First-principles data

Crystal; Space group; Functional; Result
Nb11Ru; Immm; r2SCAN; "interband ε2 (0.5 eV) 100; interband ε2 (0.75 eV) 43; interband ε2 (1 eV) 29; interband ε2 (1.25 eV) 26; interband ε2 (1.5 eV) 27; interband ε2 (2 eV) 26"
AcPt2Si2; P4/nmm; r2SCAN; "interband ε2 (3 eV) 9.8; interband ε2 (5 eV) 8.2"
BaSrNi3; P3m1; r2SCAN+rVV10; "interband ε2 (3 eV) 7.7; interband ε2 (5 eV) 3.1"
TaNb2Sn; P42/mmc; r2SCAN; "interband ε2 (0.5 eV) 84; interband ε2 (0.75 eV) 50; interband ε2 (1 eV) 37; interband ε2 (1.25 eV) 32; interband ε2 (1.5 eV) 28; interband ε2 (2 eV) 24"
La5RuPt2; C2/m; r2SCAN; "interband ε2 (0.5 eV) 70; interband ε2 (0.75 eV) 43; interband ε2 (1 eV) 34; interband ε2 (1.25 eV) 29; interband ε2 (1.5 eV) 23; interband ε2 (2 eV) 15"
AuInZrTe3; Cmcm; r2SCAN+rVV10; "interband ε2 (0.5 eV) 8.3; interband ε2 (0.75 eV) 12; interband ε2 (1 eV) 11; interband ε2 (1.25 eV) 16; interband ε2 (1.5 eV) 20; interband ε2 (2 eV) 20"
RaCeMn2O5; P4/mmm; r2SCAN+U; "interband ε2 (0.5 eV) 4.2; interband ε2 (0.75 eV) 0.48; interband ε2 (1 eV) 0.14; interband ε2 (1.25 eV) 0.10; interband ε2 (1.5 eV) 0.30; interband ε2 (2 eV) 0.34"
LiSc2Ir; Fm-3m; r2SCAN; "interband ε2 (3 eV) 13; interband ε2 (5 eV) 11"
Sr3Pt2Zn3; Cmcm; r2SCAN; "interband ε2 (0.5 eV) 63; interband ε2 (0.75 eV) 46; interband ε2 (1 eV) 30; interband ε2 (1.25 eV) 23; interband ε2 (1.5 eV) 17; interband ε2 (2 eV) 12"
MgPd4Au3; I4/mmm; r2SCAN; "interband ε2 (3 eV) 11; interband ε2 (5 eV) 4.8"
HfZrPd3; C2/m; r2SCAN; "interband ε2 (3 eV) 14; interband ε2 (5 eV) 12"
Au3GaSn; C2/m; r2SCAN; "interband ε2 (3 eV) 7.6; interband ε2 (5 eV) 4.4"
PdTe; R3m; r2SCAN; "interband ε2 (0.5 eV) 59; interband ε2 (0.75 eV) 36; interband ε2 (1 eV) 33; interband ε2 (1.25 eV) 29; interband ε2 (1.5 eV) 28; interband ε2 (2 eV) 20"
CaAl; Pbcm; r2SCAN; "interband ε2 (3 eV) 9.0; interband ε2 (5 eV) 4.7"
ZrPd6Ag; P4/mmm; r2SCAN; "interband ε2 (0.5 eV) 43; interband ε2 (0.75 eV) 35; interband ε2 (1 eV) 40; interband ε2 (1.25 eV) 23; interband ε2 (1.5 eV) 18; interband ε2 (2 eV) 27"
Nb3NiAl3Si2; P-62m; r2SCAN; "interband ε2 (3 eV) 17; interband ε2 (5 eV) 15"
Sc5SbSe5; C2/m; r2SCAN; "interband ε2 (3 eV) 8.5; interband ε2 (5 eV) 7.2"
Pd2Al; Pnma; r2SCAN; "interband ε2 (3 eV) 9.7; interband ε2 (5 eV) 5.9"
TaNb3Ir4; Pmma; r2SCAN; "interband ε2 (3 eV) 24; interband ε2 (5 eV) 14"
Co3Ru; I4/mmm; r2SCAN; "interband ε2 (3 eV) 23; interband ε2 (5 eV) 5.8"
FePS; P2/m; r2SCAN; "interband ε2 (0.5 eV) 16; interband ε2 (0.75 eV) 7.4; interband ε2 (1 eV) 6.2; interband ε2 (1.25 eV) 8.6; interband ε2 (1.5 eV) 11; interband ε2 (2 eV) 14"
CaLaAgSn; F-43m; r2SCAN; "interband ε2 (3 eV) 8.1; interband ε2 (5 eV) 6.4"
CaLaRh; P3m1; r2SCAN+rVV10; "interband ε2 (0.5 eV) 80; interband ε2 (0.75 eV) 46; interband ε2 (1 eV) 28; interband ε2 (1.25 eV) 21; interband ε2 (1.5 eV) 19; interband ε2 (2 eV) 15"
Ir6ZnGa5; Immm; r2SCAN; "interband ε2 (3 eV) 13; interband ε2 (5 eV) 6.8"
BaMn2Ge2; I4/mmm; r2SCAN; "interband ε2 (3 eV) 18; interband ε2 (5 eV) 7.1"
Y3MgRhIr2Sn2; Amm2; r2SCAN; "interband ε2 (3 eV) 14; interband ε2 (5 eV) 8.7"
MnCuZn4; P4/mmm; r2SCAN; "interband ε2 (0.5 eV) 41; interband ε2 (0.75 eV) 38; interband ε2 (1 eV) 24; interband ε2 (1.25 eV) 22; interband ε2 (1.5 eV) 15; interband ε2 (2 eV) 17"
V2NiRh5; I4/mmm; r2SCAN; "interband ε2 (3 eV) 23; interband ε2 (5 eV) 6.0"
NbW3Mo2; Imma; r2SCAN; "interband ε2 (3 eV) 23; interband ε2 (5 eV) 25"
Au6AlGe2; C2/m; r2SCAN; "interband ε2 (3 eV) 10; interband ε2 (5 eV) 5.3"
CaAuSi; P63/mmc; r2SCAN; "interband ε2 (0.5 eV) 5.7; interband ε2 (0.75 eV) 5.4; interband ε2 (1 eV) 13; interband ε2 (1.25 eV) 27; interband ε2 (1.5 eV) 24; interband ε2 (2 eV) 8.9"
HfInBi2; R-3m; r2SCAN+rVV10; "interband ε2 (3 eV) 16; interband ε2 (5 eV) 7.2"